At the r2SCAN+rVV10 level, Pb$_2$BrF$_3$ (P$\bar{3}$m1, no. 164) shows a net magnetic moment μ of 0.00 μB/atom.

At the DFT (r2SCAN) level, the (031) surface of Pt2Mo-type MoNi2 (Immm) (no spin) shows a work function of 4.80 eV.

At the DFT (r2SCAN) level, ZrWRu$_2$P$_2$ (P2$_1$/m, no. 11) shows a V/N of 14.3 Å3/atom.

At the DFT (r2SCAN) level, Pd2Pb2Ge (Cmc21) shows a net magnetic moment μ of 0.00 μB/atom.